Calculated properties

Within HSE06, Pd₁₈Re₂MgLi₃ in I4mm is found to have a calculated band-gap energy of 0.00 eV.